Simulation summary

α-wolfram by PBEsol -> density 19.42 g/cm³, average nearest-neighbor distance 2.733 Å, cell length a 3.156 Å, average nearest-neighbor distance at the 8-coordinate W site 2.733 Å [experimental value: density 19.3 g/cm³ (cubic), a = 3.158 Å (bcc, 298 K)]